Simulation summary

Formula; Space group; Functional; Density [g/cm³]; Energy above competing phases [meV/atom]; Cohesive energy [eV/atom]; States at Fermi level [per eV per atom]
monoclinic MoRh₁₆Pt₇; Cm, no. 8; r²SCAN; 15.12; 19; 5.59; 1.39